Simulation summary

Calculations on near-interfacial oxygen vacancy in the HfO2/Ge(001) system (1.2 Å into the amorphous HfO2 from interface 1, the upper (001) face of Ge against HfO2, at a site bonded to 1 Ge + 1 Hf) with r²SCAN (remark: one site in one model; one charge is only metastable; includes a wider rearrangement of the stack; the defect moves or rebonds away from this site; not converged with the cell's size; a lower structure may be missing; the same calculation in HSE06 missed its lab check) yield an ε(+2/+1) − E_VBM, Ge of 2.86 eV and an ε(+2/0) − E_VBM, Ge of 1.34 eV. Calculations on interstitial H near the GeO2/Ge(110) interface (amorphous GeO2 layer, 0.9 Å away from interface 2, bonded to 1 oxygen atom(s) when the charge is +1 and 1 when it is -1) with HSE (remark: one site in one model; one charge is only metastable; the H stays a proton, with its electrons on the stack's own atoms; this method missed its lab check) yield an ε(+1/0) − E_VBM, Ge of 0.79 eV, a (+1/0) charge transition level below the CBM of Ge of -0.12 eV, a (+1/0) charge transition level above the VBM of amorphous GeO2 of 4.18 eV and an EC − Et (+1/0, a-GeO2) of 1.01 eV.